Calculated properties

Mg3PdCu (Cmcm) by r²SCAN => electric field gradient Vzz at Cu 0.38 ×10²¹ V/m², electric field gradient asymmetry η at the copper nucleus 0.06, absolute value of eQV_zz/h at the copper nucleus 2.02 MHz, highest-frequency Cu NQR line 1.01 MHz
orthorhombic Hf5Rh2In4 (Pbam, no. 55) by r²SCAN => elastic tensor component C11 209 GPa, elastic tensor component C12 78.9 GPa, elastic tensor component C13 94.9 GPa, elastic tensor component C22 215 GPa, elastic tensor component C23 89.1 GPa, elastic tensor component C33 180 GPa